Computed values

At the ωB97M-V//ωB97X-D3(BJ) level, gaseous AlH2(NH2) (name: amidodihydridoaluminium) (remark: the ion is at best metastable) shows a Al 3p share of the extra electron's orbital in the relaxed anion of 63 %, a Al 3s share of the extra electron's orbital in the relaxed anion of 12 %, a N 2p share of the extra electron's orbital in the relaxed anion of 8 %, a H 1s share of the extra electron's orbital in the relaxed anion of 5 %, a share of the extra electron's orbital in the relaxed anion that lies outside the free atoms' occupied shells of 12 % and a root-mean-square radius of the extra electron's orbital in the relaxed anion of 2.5 Å.
According to scalar-relativistic r2SCAN, the isolated neutral Br–Te diatomic system (lowest state identified, spin-unrestricted SCF) has an expectation value of S² (0.3 Å apart) of 3.77, an expectation value of S² (0.35 Å apart) of 3.76, an expectation value of S² (0.4 Å apart) of 3.75, an expectation value of S² (0.45 Å apart) of 3.75, an expectation value of S² (0.5 Å apart) of 8.76 and an expectation value of S² (0.6 Å apart) of 8.76.
According to HSE06 hybrid DFT, the H_i-H_i complex in m-ZrO2 (charge +1, spin 1/2, about C1 symmetry, nucleus: H with 1 O at 0.98 Å and 1 Zr at 2.39 Å, part of the defect, 3.12 Å from the atom with the most spin) (remark: this charge is never the stable one) has a principal ¹H hyperfine value (smallest in size) of -0.84 MHz, a principal ¹H hyperfine value (middle in size) of -0.97 MHz and a principal ¹H hyperfine value (largest in size) of 3.15 MHz.
At the r2SCAN meta-GGA level, the point defect Ti_Zr in HfZrO4 [P-1] (alloy with ordered site occupancies) (remark: the spin is unsure) shows a unpaired electrons (charge 0) of 0.0, a unpaired electrons (charge -1) of 1, a unpaired electrons (charge -2) of 2, a local moment on the Ti atom (charge -1, in its PAW sphere) of 0.88 μB and a local moment on the Ti atom (charge -2, in its PAW sphere) of 1.43 μB.
According to PBEsol on r2SCAN+rVV10 geometries, Ruddlesden-Popper Sr3Ti2O7 with 1 Ti replaced by Zr per 2 formula units (stress-free, space group C2, the ideal Ruddlesden-Popper cell's axes a ≤ b) (remark: this method missed its lab check) has an optical permittivity along a of 5.20, an optical permittivity along b of 5.20 and an optical permittivity along c of 5.02.
According to r2SCAN+rVV10//rev-vdW-DF2, the reaction Ni(CH2CHCH2)2(g) + 2 SiH4(g) → NiSi2(s) + 2 CH3CHCH2(g) + 3 H2(g) (remark: this method missed its lab check, putting depositions too far uphill) has an electronic reaction energy of -3.17 eV, a reaction free energy with each gas at 1 bar (200 °C) of -4.27 eV, a reaction free energy with each gas at 1 bar (300 °C) of -4.52 eV and a reaction free energy with each gas at 1 bar (400 °C) of -4.77 eV.
According to HSE06//r2SCAN+rVV10, the removal of one surface atom as H2O(g) on initially bare amorphous InGaZnO4, after adsorbing 3.4 HBr per nm² (1.16 nm² cell) (remark: not checked against measurements; a rebuilt layer, which a real surface needn't reach; an upper bound; one patch of a glass that a learned potential made) has a removal energy (at the easiest site found, with any ligands taken from the surface) of 1.63 eV.
At the B2GP-PLYP-D3(BJ)//ωB97X-D3(BJ) level, the gas-phase EI fragmentation CoCl(OH) + e⁻ → [Co(OH)]⁺ + Cl + 2e⁻ (remark: not checked against measurements) shows a thermochemical threshold energy at 0 K of 12.44 eV.
According to PBEsol + defect scattering theory, the point defect O_i in Nb [Im-3m] has a residual resistivity in the dilute limit of 4.41 μΩ cm per at.%.
According to scalar-relativistic r2SCAN, an isolated pair of neutral He and Bi atoms (lowest electronic state found, the interaction energy over the bare nuclei's repulsion) (remark: not checked against measurements; lacks spin-orbit coupling, which matters here) has a screening function (2 Å apart) of 0.00129, a screening function (2.2 Å apart) of 0.000815, a screening function (2.4 Å apart) of 0.000509, a screening function (2.6 Å apart) of 0.000315, a screening function (2.8 Å apart) of 0.000194 and a screening function (3 Å apart) of 0.000118.
At the harmonic transition-state theory on RPBE//rev-vdW-DF2 level, the reaction CHOH* → HCO* + H* on Si-terminated tetragonal WSi2(112) (remark: the surface itself rearranges) shows a log10 of the forward rate constant in s⁻¹ (200 °C) of 7.2, a log10 of the forward rate constant in s⁻¹ (300 °C) of 8.4 and a log10 of the forward rate constant in s⁻¹ (400 °C) of 9.1.
At the harmonic transition-state theory on RPBE//rev-vdW-DF2 level, the reaction CH3Br* → CH3* + Br* on N-terminated ε-TaN(10-11) shows a log10 of the forward rate constant in s⁻¹ (200 °C) of 12.8, a log10 of the forward rate constant in s⁻¹ (300 °C) of 13.0, a log10 of the forward rate constant in s⁻¹ (400 °C) of 13.1, a log10 of the backward rate constant in s⁻¹ (300 °C, per site at unit coverages) of -7.9 and a log10 of the reaction probability per collision from the gas (300 °C) of 0.0.
According to r2SCAN+rVV10, H2S adsorbed on chlorinated α-Al2O3(0001), with 5.1 terminal Cl and 5.1 bridging OH per nm² (coverage 0.73 per nm², intact) has a net Bader charge on the adsorbate of 0.06 e and a vacuum level shift on adsorption of -0.28 eV.
At the transition-state theory on ωB97M-V//PBE0-D3(BJ) with Lindemann falloff level, the gas-phase reaction Hdmap → CH3CHCHN(CH3)CH3 + H2O (Hdmap: 1-dimethylamino-2-propanol) (remark: this method missed its lab check on main-group rates) shows a log10 of the rate constant in s⁻¹ (300 °C, in 100 Pa of N2) of -11.7.
According to r2SCAN-D4/SMD//B3LYP-D4 with no outer waters, the aqueous conversion of [Y(C4H4O6)(H2O)5]⁺ (dodecahedral, singlet, ligand bound by 1 alcohol OH and 2 carboxyl O, protonated at alcohol O and coordinated alcohol O) to [Y(C4H4O6)(H2O)6]⁺ (dodecahedral, singlet, ligand bound by 1 alcohol OH and 1 carboxyl O, protonated at alcohol O and coordinated alcohol O) (balanced by liquid water; ligand, in any protonation state: L-tartrate) (remark: not checked against measurements) has a standard Gibbs energy change at 25 °C of 22.9 kJ/mol.
At the ωB97M-V/C-PCM//B3LYP-D4 level, the wet-etch step in which aqueous OH⁻ breaks the Si-Ge bond of the SiGe cluster model Si(GeH3)2(OH)-GeH3 (plus 3 explicit H2O, etchant conc. 1 M, proceeding associatively) (remark: this method missed its lab check) shows a Gibbs energy of the product complex relative to the separated reactants (25 °C) of -87.9 kJ/mol.
At the r2SCAN + defect scattering theory level, Ge on Si's site in PtSi [Pnma] (remark: not checked against measurements; the crystal distorts easily, so it may depend on the cell) shows a residual resistivity in the dilute limit (averaged over directions) of 1.35 μΩ cm per at.%.
According to r2SCAN on r2SCAN+rVV10 geometries, 2H-WSe2 (P63/mmc) containing 2.0×10²¹ cm⁻³ substitutional Ta_W defects (12.5% of W sites) (neutral dopants periodically arranged in the layered bulk, cell fixed to the undoped r2SCAN+rVV10 one, spin-orbit interaction omitted) (remark: not checked against measurements; the sampled k-points may miss some valleys) has a Fermi level below the valence band edge (undoped host with as many holes in jellium) of 0.461 eV.
According to HSE06 on r2SCAN+rVV10 geometries, ZrO2:Mg (Pca2₁, 3.12% cation-site substitution, 1.56% of O sites vacant for charge balance) (Zr31MgO63 SQS supercell, one configuration, matched to the polar phase's (111) plane at 0% biaxial strain, own lowest-energy orientation) (remark: not checked against measurements) has an energy relative to the polar Pca21 film of 0.0 meV per formula unit.
At the transition-state theory on rev-vdW-DF2//r2SCAN+rVV10 level, the reaction O-H* + Ru(EtCp)2 → O-Ru(EtCp)* + EtCpH (Ru(EtCp)2 = bis(ethylcyclopentadienyl)ruthenium) at a full inhibitor layer of butanoic acid (bound by nPrCOOH + OH* → C4H7O2* + H2O; 3.4 per nm²), less one molecule per cell, on non-crystalline SiO2 with 4.1 surface OH groups per square nanometer (supercell area 1.45 nm², p_gas = 10 Pa) (remark: not checked against measurements; one patch of a glass that a learned potential made; the separated products may be too high; the slab has a lower form; with estimated vibrations) shows a Arrhenius activation energy of desorption of the gaseous product (250 °C) of 1.00 eV and a log10 of the rate constant of desorption of the gaseous product in s⁻¹ (250 °C) of 8.1.
According to CCSD(T)//PBE0-D3(BJ), the gas-phase reaction SiMe(OMe)3 + HF → SiF(OMe)3 + CH4 (remark: not checked against measurements; the barrier from the reactants' complex may be much higher) has an activation enthalpy at 298 K (one step, from separated reactants) of 144.0 kJ/mol.
According to r2SCAN meta-GGA, an O atom (bonded to 3 Ga; 2.88 Å from the defect) at interstitial H (charge -1; as H on metal; nearest metals In at 1.8 Å, Ga at 2.1 Å, In at 2.3 Å, Ga at 3.3 Å and In at 3.4 Å) in amorphous indium gallium oxide with an atomic In:Ga ratio of 1:1 (remark: not checked against measurements; a learned potential made the glass; usually not the lowest form at this charge; without the cell's charged background, about 0.2 eV higher per unit of positive charge; with the core hole its sign may differ) has an initial-state O 1s binding-energy shift (relative to its element's mean in the defect-free film) of -0.16 eV and an initial-state O 1s binding-energy shift (relative to the same atom without the defect) of -0.20 eV.
According to CCSD(T)//ωB97X-D3(BJ), dissociative electron attachment to gas-phase GeClI yielding I⁻ and GeCl (remark: not checked against measurements) has a thermochemical threshold energy at 0 K of -0.25 eV.
At the PBEsol on r2SCAN+rVV10 geometries level, a free-standing (110) film of 4 cation layers cut from rutile (P42/mnm) TiO2 (2×1 cell, with 1 NH3 taken up on each face per 38 Å² cell) (remark: not checked against measurements; sensitive to the arrangement of H) shows a magnitude of the difference between its faces' vacuum levels of 0.00 eV.